Computed values

DFT (r2SCAN) predicts that barium-doped ZrO2 in the polar Pca2_1 phase, Ba on 3.12% of cation sites with compensating V_O on 1.56% of O sites (in-plane lattice fixed to the polar phase's (111) plane at -2% biaxial strain, most stable orientation of this phase, one Zr31BaO63 special quasirandom structure) (remark: not checked against measurements) has a ΔE relative to the polar Pca2_1 film of 0.0 meV per formula unit. HSE06 on r2SCAN+rVV10 geometries predicts that wurtzite Al0.75Sc0.25N alloyed with Y at 8.33% of the cation sites ((0001) thin film, in-plane biaxial strain -3%, one Al32Sc12Y4N48 quasirandom supercell, homogeneous ferroelectric switching along the path through the planar h-BN-like configuration) has a calculated band gap (at the transition state) of 2.88 eV. RPBE predicts that gallium oxide (Ga2O3) (C2/m) (beta gallium oxide type, a longest, b shortest, beta = 104 deg, shear loading on (100) parallel to [010], all other strains free to relax) (remark: the same calculation in r2SCAN missed its lab check; the functionals may not fail in the same way; in r2SCAN an instability sets in before the peak; the crystal gives way abruptly) has an ideal shear strength (first maximum of the true stress) of 7.69 GPa. HSE06-D3(BJ)//r2SCAN+rVV10 predicts that the etch step (*O)Si(OH)3 + HCOOH(g) → *OH + Si(OCHO)(OH)3(g) (HCOOH breaking the last Si-O back bond; once the site has reacted with 2 H2O) on amorphous SiO2 surface bearing 4.1 OH per square nanometer (initial coordination shell of the reacting Si: 4 O at 1.61, 1.61, 1.63 and 1.65 Å, scissile bond 1.63 Å, supercell area 1.45 nm²) (remark: one patch of a glass that a learned potential made; one site of one small amorphous model; the surface is metastable, as it has a lower form) has a vacuum-referenced energy of the slab's lowest unoccupied state after reaction and desorption of any volatile product of -1.41 eV. r2SCAN+rVV10//rev-vdW-DF2 gives the reaction TiHF* → TiF* + H* on N/Ti-terminated TiN(100) (remark: the same calculation in rev-vdW-DF2 missed its lab check) an activation barrier relative to the adsorbed reactant of 1.75 eV. r2SCAN-D4//ωB97X-D3(BJ) predicts that gaseous Ir(MeCp)(CO)2 (name: dicarbonyl(methylcyclopentadienyl)iridium) (remark: not checked against measurements) has a vertical ionization potential of 7.49 eV, an IE_ad of 7.26 eV, an AEA of 0.45 eV and a VDE of the anion of 1.32 eV. optB88-vdW on rev-vdW-DF2 geometries predicts that an ordered monolayer of the alcohol C8H18O (R-OH → RO* + ½ H2, R = octyl) on bare W(110) substrate (remark: this kind of calculation missed its lab check) has a most stable coverage by energy per molecule (among 3.54, 4.04 and 4.72) of 3.54 molecules/nm². DFT (r2SCAN) gives an excess Ru atom in non-crystalline Ta36Si14N50 (initially placed in the largest voids and relaxed, averaged over sites) (remark: this method missed its lab check; a learned potential made the glass; the glass settled further at some sites; single hops understate the barrier to diffusion) an energy barrier of the most facile single hop of 1.38 eV and a solution energy at the transition state of the lowest-barrier hop (bulk Ru reference) of 1.84 eV. DD-r2SCAN gives tungsten at the tin position in rutile SnO2 (P42/mnm) (most stable configuration of each charge state) (remark: not checked against measurements) a trace of the relaxation volume tensor for q = +2, EF at the VBM of -3.8 Å3, a relaxation volume for q = +2, EF at the CBM of 13.4 Å3, a slope of defect formation energy vs. (001) biaxial tensile strain, charge state +2, Fermi level at VBM of 63 meV/% and a formation energy strain slope, uniaxial tension ∥ [100], q = +2, EF − E_VBM = 0 of 13 meV/%. DFT (r2SCAN) predicts that an excess W atom in non-crystalline Ti35Al15N50 (initially placed in the largest voids and relaxed, averaged over sites) (remark: a learned potential made the glass) has a Bader partial charge of tungsten at rest, not at the saddle point of 1.15 e, a Bader atomic volume of W in the relaxed resting position of 16.0 Å3, a W magmom, relaxed site of 0.0 μ_B and a first-neighbour distance of the W atom at its local energy minimum of 2.00 angstrom. PBE0-D3(BJ)//ωB97X-D3(BJ) gives dissociative electron ionisation of an isolated CFClI molecule giving neutral CFCl, I⁺ and 2 outgoing electrons (remark: not checked against measurements) a thermochemical onset at 0 K of 11.89 eV. DFT (r2SCAN) gives an O atom (bonded to 1 In, 1 Ga and 1 Zn at 1.82 to 2.10 Å) in In-Ga-Zn oxide (amorphous, 2:1:1 metal atomic ratio) (quenched sample no. 5, free of defects) (remark: such values missed their lab check; a learned potential made the glass) a NQCC C_Q for ¹⁷O of 3.66 MHz and an electric-field-gradient (EFG) asymmetry η of 0.53. HSE06+rVV10 on r2SCAN+rVV10 geometries predicts that Ga adatom on a free-standing 1T-TiS2 monolayer containing a single top-layer S vacancy (remark: the same calculation in r2SCAN+rVV10 missed its lab check) has a maximum binding energy over all sites, relative to the free atom (positive = bound) of 3.05 eV, a transition-state energy relative to the isolated atom, for passage through the sheet of -0.59 eV, a most favourable site energy, adatom on the perfect sheet taken as zero of -0.25 eV and a transition-state energy of through-layer migration, adatom on the pristine layer as reference of 2.21 eV. ωB97M-V//ωB97X-D3(BJ) gives gaseous SiH3F (name: fluorosilane) a vertical ionization potential of 12.65 eV. r2SCAN+rVV10 gives N2H4/Ru(0001), clean surface (non-dissociative adsorption, θ = 0.99 nm⁻²) a deformation energy of the substrate of 0.09 eV, a ΔE_def of the adsorbate of 0.36 eV, a ΔE_int of the deformed adsorbate and slab of -2.35 eV, a nonlocal dispersion contribution to the adsorption energy of -0.34 eV, a ΔZPE of adsorption of 0.08 eV and a top harmonic vibrational wavenumber of the adsorbate of 3485 1/cm. ωB97M-V//r2SCAN+rVV10 gives the reaction Zr(NMe2)4 → ZrC8H24N4(H)* (in which the surface's O-H bond parts, with what it took from the surface in brackets; Zr(NMe2)4 = tetrakis(dimethylamido)zirconium) on amorphous HfO2 surface bearing 6.7 OH groups per nm² (supercell area of 1.19 nm²) (remark: not checked against measurements; one patch of a glass that a learned potential made) a reaction energy before product desorption, relative to the separated reactants of -3.20 eV. ωB97X-D3(BJ) predicts that gaseous Ru(CO)⁻ (doublet, anion of: carbonylruthenium) has an ω_1 (harmonic, 4 modes in ascending order) of 406 1/cm, an ω_2 (harmonic, 4 modes in ascending order) of 407 1/cm, an ω_3 (harmonic, 4 modes in ascending order) of 589 1/cm and an ω_4 (harmonic, 4 modes in ascending order) of 1857 1/cm. RPBE + transition-state theory with r2SCAN vibrations gives the Al adatom on Al-terminated θ-CuAl2(110) (most stable rearrangement of the surface atoms found with 1×1 periodicity) (remark: the same calculation in r2SCAN missed its lab check on pure metals' adatoms) a base-10 logarithm of the defect diffusion coefficient (cm²/s) across [1-11] at 300 °C of -4.9, a base-10 logarithm of the surface mass-transport coefficient δD in cm³ s⁻¹ across [1-11] at 100 °C, stoichiometric material of -18.2, a base-10 logarithm of the surface mass-transport coefficient δD in cm³ s⁻¹ across [1-11] at 300 °C, stoichiometric material of -15.3 and a base-10 logarithm of the surface mass-transport coefficient δD in cm³ s⁻¹ across [1-11] at 400 °C, stoichiometric material of -14.5. r2SCAN+rVV10 gives the reaction SiH2(NEt2)2 → C8H21N2Si* + H* (by C-H scission; SiH2(NEt2)2 = bis(diethylamino)silane) on clean molybdenum (110) surface (supercell area of 1.12 nm²) a dTS(C–H) of the bond cleaved in the reaction of 1.53 angstrom and a lower bound on the saddle-point imaginary frequency of 1173 1/cm. optB86b-vdW gives a bilayer of α-In2Se3-type Ga2Se3 (fourfold side down) on α-In2Se3-type Ga2Se3 (fourfold side up) in AcBbA CbBaC stacking (sites lettered from the bottom, anions in capitals) (remark: not checked against measurements) a calculated band gap of 0.73 eV. hybrid DFT (HSE06) gives interstitial Mg in wurtzite AlN (P63mc) (charge +2) an on-site force constant of Mg along the softest direction of 16.3 eV/Å², a middle eigenvalue of the on-site force-constant matrix of Mg of 22.6 eV/Å² and an on-site force constant of Mg along the stiffest direction of 22.6 eV/Å². r2SCAN+rVV10 on rev-vdW-DF2 geometries predicts that an ordered monolayer of the thiol C11H22S (R-SH → RS* + H*, R = undec-10-enyl, H* on a surface anion) on bare α-Al2O3(0001) (3.41 molecules per nm², 2 per cell) (remark: not checked against measurements) has a reaction energy per molecule relative to the uncoated surface and gas-phase molecules (negative = favorable) of -2.31 eV. scalar-relativistic ωB97M-V predicts that the Mg + Mg system (two neutral atoms in free space) (lowest-lying state found, central collision (b = 0), energy in the centre-of-mass frame) (remark: not checked against measurements) has a minimum interatomic separation R_min in a collision at 1000 eV of 0.346 angstrom and a minimum interatomic separation R_min in a collision at 3000 eV of 0.2116 angstrom. rev-vdW-DF2//r2SCAN+rVV10 predicts that the removal of one surface atom as ZnBr2(g) on originally adsorbate-free amorphous InGaZnO4 following an uptake of 6.0 HBr per nm² (cell area 1.16 nm²) (remark: not checked against measurements; a rebuilt layer, which a real surface needn't reach; an upper bound; one patch of a glass that a learned potential made) has a removal energy at the easiest site found, with any ligands taken from the surface of 1.71 eV. HSE06 on r2SCAN geometries gives a Ga atom (neighbours O at 1.88, 1.92, 1.96, 1.97 and 1.98 Å; nearest metal Ga at 2.87 Å; 4.31 Å from the defect) at an O vacancy (charge +1; the missing O was bonded to 3 In; nearest metals In at 2.0 Å, In at 2.2 Å, In at 2.8 Å, Ga at 3.3 Å and Ga at 3.9 Å) in In-Ga-Zn oxide (amorphous, 1:2:1 metal atomic ratio) (remark: a learned potential made the glass; this form is never the stable one in HSE06) a spin-up minus spin-down s-electron count in the atomic PAW sphere of 0.004 electrons, a p-projected spin density integrated over the atomic PAW sphere of 0.000 electrons and a net spin of d character in the atom's projector augmented-wave sphere of 0.001 electrons. HSE06 on r2SCAN geometries predicts that an O atom (bonded to 1 In and 2 Ga at 1.85 to 2.28 Å) in amorphous In-Ga oxide (In:Ga = 1:2) (defect-free, quenched sample 1) (remark: such values missed their lab check; a learned potential made the glass) has a NQCC C_Q for ¹⁷O of 4.52 MHz. DD-RSH-CAM predicts that chromium at the aluminum position in ordered Ga0.125Al0.875N (Cm) (chemically ordered alloy, 4b site, 4 N neighbors, mean bond length 1.89 Å) (remark: a charge may not be stable; this method missed its lab check) has a lowest value of q among the stable charge states of -2 e. r2SCAN+rVV10 predicts that wurtzite GaN alloyed with Sc at 41.7% of the cation sites (unstressed, disorder represented by a single Ga28Sc20N48 quasirandom cell) (remark: not checked against measurements) has a c-axis longitudinal speed of sound under open-circuit conditions of 6.90 km s⁻¹. HSE06 (relaxed in HSE06) gives an intact O2 molecule in the interstitial space of amorphous In–Ga–Zn oxide (In/Ga/Zn = 1/1/2) (remark: a learned potential made the glass; not checked against measurements, and a related check on crystals missed) a standard deviation over sites beside voids of the effective correlation energy U of 0.40 eV. HSE06 + a hydrogenic model with r2SCAN's band mass predicts that Br on O's site in bixbyite In2O3 (Ia-3) (remark: the host's gap may be too narrow; this method missed its lab check) has a (+1/0) level relative to the valence band maximum of 2.58 eV and a (+1/0) level's depth below the conduction band minimum of 0.03 eV. r2SCAN with HSE06 band edges gives lanthanum at the lithium position in ferroelectric LiNbO3 (R3c) (remark: less sure for a partly filled d or f shell; the carriers may be the host's own; a charge may not be stable; the host's gap is unsure) a (+3/+2) level relative to the valence band maximum of 0.73 eV and a (+3/+2) level's depth below the conduction band minimum of 4.30 eV. a collision-limit estimate on ωB97M-V//PBE0-D3(BJ) predicts that the gas-phase reaction LaCl2I → LaCl2 + I (remark: not checked against measurements) has an upper bound on log10(k∞/s⁻¹) at 200 °C of -25.4, an upper bound on log10(k∞/s⁻¹) at 300 °C of -18.1 and an upper bound on log10(k∞/s⁻¹) at 400 °C of -13.0.